First-principles data

[r2SCAN] InGaZnO4 quenched into the amorphous state at 270 K ps⁻¹, In atom (neighbours O at 2.06, 2.11, 2.16, 2.19 and 2.23 Å; nearest metal In at 3.22 Å; 4.35 Å from the defect) at an O vacancy (charge +1; the missing O was bonded to 3 In and 1 Ga; nearest metals In at 2.1 Å, In at 2.3 Å, Ga at 2.7 Å, In at 2.8 Å and In at 3.6 Å) (remark: not checked against measurements; a learned potential made the glass; it may ionize in a larger cell; this method's Ga and In couplings were 30 to 70% too small in two measured radicals; the isotropic part lacks core polarization; this form is never the stable one in HSE06): ¹¹⁵In isotropic hyperfine coupling constant = 162 MHz, weakest principal hyperfine coupling to the indium-115 nucleus = 161 MHz, ¹¹⁵In HFCC (intermediate-magnitude principal component) = 161 MHz, largest-magnitude principal value of the ¹¹⁵In hyperfine tensor = 165 MHz